{"compound": "(101) surface of α-cristobalite SiO2 with a single-silanol density of 4.9 nm⁻²", "system": "C atom (in C4H12NO3Si; bonded to 3 H and N) of the adsorbed product of the step O-SiMe2(NMe2)* + O3 → O-SiMe2(NMeCH2-OOOH)* (earlier: SiMe2(NMe2)2 binds at O-H and loses NMe2 as HNMe2), at a coverage of 0.61/nm²", "method": "r2SCAN on r2SCAN+rVV10 geometries", "remark": "the product may have lower forms", "Bader charge of C (ground state) [e]": 0.29, "Bader charge of C (with the core hole, counting its charge) [e]": -0.79, "adsorbate's gain of Bader electrons with the core hole (which overstates the charge transfer)": 0.07}
{"compound": "adsorbate-free W (110) facet", "system": "C atom (bonded to 3 H and C) of intact adsorbed EtSH, at a coverage of 0.88/nm²", "method": "r2SCAN on r2SCAN+rVV10 geometries", "remark": "at best metastable, as a reacted form is lower", "Bader charge of C (ground state) [e]": 0.03}
{"compound": "amorphous HfO2 with 6.7 OH per nm²", "system": "C atom (bonded to 3 H and Al; C-Al 1.96 Å) of intact adsorbed AlMe2Cl, coverage 0.84 per nm²", "method": "r2SCAN on r2SCAN+rVV10 geometries", "remark": "one small patch, and a learned potential made the glass", "Bader charge of C (ground state) [e]": -0.67, "Bader charge of C (with the core hole, counting its charge) [e]": -1.33, "adsorbate's gain of Bader electrons with the core hole (which overstates the charge transfer)": 0.08}
{"compound": "titanium trialuminide", "space_group": "I4/mmm", "system": "interstitial C (C_i), most favorable position, C surrounded by 4 Al and 2 Ti atoms", "method": "r²SCAN", "Bader charge of C [e]": -2.92, "Bader volume of C [Å³]": 16.6}
{"compound": "Mo(110), with half a layer of O in threefold hollows (2×1)", "system": "C atom (bonded to 3 H and Hf) of intact adsorbed HfCp2Me2, coverage 0.89 per nm²", "method": "r2SCAN on r2SCAN+rVV10 geometries", "remark": "at best metastable, as a reacted form is lower", "Bader charge of C (ground state) [e]": -0.52}
{"compound": "Ru(0001), with a quarter layer of O in hcp hollows (2×2)", "system": "C atom (in C8H13Pt; bonded to 3 H and C) of the adsorbed product of the step Pt(MeCp)Me3 → Pt(MeCp)Me2* + Me*, coverage 0.99 per nm²", "method": "r2SCAN on r2SCAN+rVV10 geometries", "remark": "the product may have lower forms", "Bader charge of C (ground state) [e]": 0.13}
{"compound": "4H-SiC", "space_group": "P63mc", "system": "C on Si's site next to O on C's site, 4H polytype, charge +2, on the Si site with 4 C at 1.88 to 1.89 Å and the C site with 4 Si at 1.88 to 1.90 Å", "method": "r²SCAN", "Bader charge of C (mean over 2 atoms 4.0 Å from the defect's centre) [e]": -2.73}
{"compound": "Si(100)-p(2×2) (clean, buckled dimers)", "system": "C atom (bonded to 2 H and 2 C) of intact adsorbed EtCOOH, at a coverage of 0.85/nm²", "method": "r2SCAN on r2SCAN+rVV10 geometries", "Bader charge of C (ground state) [e]": -0.02, "Bader charge of C (with the core hole, counting its charge) [e]": -1.06, "adsorbate's gain of Bader electrons with the core hole (which overstates the charge transfer)": 0.28}
{"compound": "clean β-Si3N4(0001) surface", "system": "C atom (in C3H9Si; bonded to 3 H and Si; C-Si 1.86 Å) of the adsorbed product of the step SiMe3(NMe2) → SiMe3* + NMe2*, at a coverage of 0.67/nm²", "method": "r2SCAN on r2SCAN+rVV10 geometries", "remark": "the surface is metastable, as it has a lower form; the product may have lower forms", "Bader charge of C (ground state) [e]": -0.77, "Bader charge of C (with the core hole, counting its charge) [e]": -1.41, "adsorbate's gain of Bader electrons with the core hole (which overstates the charge transfer)": 0.16}
{"compound": "bare C54-TiSi2(001)", "system": "C atom (in C2H6AlCl; bonded to 3 H and Al, and to Ti of the surface; one of 2 alike) of reacted AlMe2Cl (inserted into a surface bond), coverage 0.64 per nm²", "method": "r2SCAN on r2SCAN+rVV10 geometries", "remark": "the thin slab distorts; the surface is metastable, as it has a lower form; other products may be lower", "Bader charge of C (ground state) [e]": -0.72, "Bader charge of C (with the core hole, counting its charge) [e]": -1.36, "adsorbate's gain of Bader electrons with the core hole (which overstates the charge transfer)": 0.45, "range of the initial-state C 1s shifts over the like atoms (highest less lowest) [eV]": 0.24}
{"compound": "gaseous triethylindium (InEt3)", "system": "C atom (bonded to 3 H and C; one of 3 alike), single molecule in vacuum", "method": "r2SCAN on r2SCAN+rVV10 geometries", "Bader charge of C (ground state) [e]": 0.05, "Bader charge of C (with the core hole, counting its charge) [e]": -1.09}
{"compound": "gaseous tris(diethylamido)aluminium (Al(NEt2)3)", "system": "C atom (bonded to 3 H and C; one of 6 alike), single molecule in vacuum", "method": "r2SCAN on r2SCAN+rVV10 geometries", "Bader charge of C (ground state) [e]": -0.04, "Bader charge of C (with the core hole, counting its charge) [e]": -1.10, "range of the initial-state C 1s shifts over the like atoms (highest less lowest) [eV]": 0.12}